Crystal  Space group  Theory  ΔE(VB1–VB2) [eV]
As₂CsInMg  C2/m  r2SCAN+rVV10  0.00